Computed values

optB88-vdW//rev-vdW-DF2 run on cyclo[C(CO)CHCHCHCH]* fragmentation to cyclo[CCHCHCHCH]* + CO* on the (211) surface of rhodium (remark: the same calculation in rev-vdW-DF2 missed its lab check) finished: reaction barrier measured from the adsorbed reactant = 0.70 eV, transition-state level on the energy profile, with the gas-phase reactant as zero = -2.90 eV
r²SCAN+rVV10//rev-vdW-DF2 run on reaction Ru(cymene)(chd)* → Ru(cymene)* + chd* on Ru(0001) precovered with 0.6 cymene per nm², 1.59 nm² cell, chd: 1,3-cyclohexadiene, cymene: p-cymene (remark: the same calculation in rev-vdW-DF2 missed its lab check on clean surfaces' barriers; DFT didn't follow the whole path; the saddle is mainly another motion than the bond's breaking) finished: reaction barrier measured from the adsorbed reactant = 3.98 eV, transition-state level on the energy profile, with the gas-phase reactant as zero = 2.04 eV
optB88-vdW//rev-vdW-DF2 run on AlH(CH₃)₂(ad) → Al(CH₃)₂(ad) + H(ad) on Al/Sc-terminated Al₃Sc(111) precovered with 16.4 × 10¹⁴ Al atoms/cm², cell cross-section 1.16 nm^2 (remark: the same calculation in rev-vdW-DF2 missed its lab check on clean surfaces' barriers; the surface itself rearranges; the layer rearranges into a lower form than its reference; an adsorbed state may be short-lived; the barrier may be too high, as the path starts above the reactants' lowest state; counts from the reactant's rearranged layer) finished: reaction barrier measured from the adsorbed reactant = 0.49 eV, activation energy of the reverse reaction from the separately adsorbed products = 0.30 eV
RPBE//rev-vdW-DF2 run on the reaction AlH(CH3)2* → AlH(CH3)* + CH3* on Al/Ni-terminated NiAl(110) precovered with 12.8 Al per nm², 0.94 nm² cell (remark: the surface itself rearranges) finished: reaction barrier measured from the adsorbed reactant = 0.20 eV, transition-state level on the energy profile, with the gas-phase reactant as zero = -0.63 eV, ΔΔE_TS (covered − clean, each vs. gas phase) = -0.09 eV
optB88-vdW//rev-vdW-DF2 run on reaction MoO2(acac)* → MoO(acac)* + O* on Mo(321), acac: acetylacetonate (remark: the same calculation in rev-vdW-DF2 missed its lab check) finished: reaction barrier measured from the adsorbed reactant = 0.25 eV
RPBE//rev-vdW-DF2 run on surface reaction CFC(O)O_ads → CC(O)O_ads + F_ads on single-crystal Ir(111) finished: reaction barrier measured from the adsorbed reactant = 0.59 eV
RPBE//rev-vdW-DF2 run on the reaction C6H6* → cyclo[CCHCHCHCHCH]* + H* on W(110) finished: reaction barrier measured from the adsorbed reactant = 0.89 eV, transition-state level on the energy profile, with the gas-phase reactant as zero = -0.08 eV
r²SCAN+rVV10//rev-vdW-DF2 run on the reaction CCCCC* → CCC* + C2* on Al/Rh-terminated RhAl(110) (remark: the same calculation in rev-vdW-DF2 missed its lab check) finished: reaction barrier measured from the adsorbed reactant = 1.60 eV
r²SCAN+rVV10//rev-vdW-DF2 run on reaction Ti(cyclo[CCHCHCHCHCH])* → Ti* + cyclo[CCHCHCHCHCH]* on Si-terminated C49-TiSi2(021) (axes a < c < b) (remark: the same calculation in rev-vdW-DF2 missed its lab check) finished: reaction barrier measured from the adsorbed reactant = 2.14 eV
RPBE//rev-vdW-DF2 run on the reaction AlHCl* → AlH* + Cl* on Al/Ir-terminated IrAl(110) (remark: a bond is so stretched that an adsorbate may be little more than its pieces) finished: reaction barrier measured from the adsorbed reactant = 1.32 eV
optB88-vdW//rev-vdW-DF2 run on bond scission of adsorbed Ta(C₂H₅)I₄ that gives TaI₄* and C₂H₅* on the Al-terminated (110) surface of Al₃Ta (remark: the same calculation in rev-vdW-DF2 missed its lab check) finished: reaction barrier measured from the adsorbed reactant = 0.25 eV
optB88-vdW//rev-vdW-DF2 run on NO* dissociation to N* and O* on the Si-terminated NiSi₂(111) surface (remark: the same calculation in rev-vdW-DF2 missed its lab check; the surface itself rearranges) finished: reaction barrier measured from the adsorbed reactant = 0.35 eV
r²SCAN+rVV10//rev-vdW-DF2 run on decomposition of adsorbed cyclo[CH₂CH₂CH₂CH₂CH₂CH₂] to adsorbed cyclo[CH₂CH₂CH₂CH₂CH₂CH] and adsorbed H on Si-terminated tetragonal WSi₂(112) (remark: the same calculation in rev-vdW-DF2 missed its lab check) finished: reaction barrier measured from the adsorbed reactant = 1.28 eV, transition-state level on the energy profile, with the gas-phase reactant as zero = 0.80 eV
optB88-vdW//rev-vdW-DF2 run on the reaction Ti(C6H6)* → Ti* + C6H6* on Al-terminated Al3Ti(110) (remark: the same calculation in rev-vdW-DF2 missed its lab check; the saddle has no imaginary mode on a rigid slab) finished: reaction barrier measured from the adsorbed reactant = 2.16 eV
optB88-vdW//rev-vdW-DF2 run on the reaction Zn(iPr-amd)* → Zn* + iPr-amd* on Cu(111), iPr-amd: N,N'-diisopropylacetamidinate (remark: the same calculation in rev-vdW-DF2 missed its lab check; the saddle has no imaginary mode on a rigid slab) finished: reaction barrier measured from the adsorbed reactant = 0.49 eV
r²SCAN+rVV10//rev-vdW-DF2 run on H₂O* → OH* + H* on O-precovered, Si-terminated CoSi₂(111) (10.8 O/nm²), cell cross-section 1.12 nm^2 (remark: the same calculation in rev-vdW-DF2 missed its lab check on clean surfaces' barriers; the surface itself rearranges; the layer rearranges into a lower form than its reference; the layer has a lower arrangement that the search missed; the barrier may be too high, as the path starts above the reactants' lowest state; counts from the reactant's rearranged layer; the top may be too high, as its layer is in a higher form than the reactant's; may include a further rebuilding of the surface) finished: reaction barrier measured from the adsorbed reactant = 1.66 eV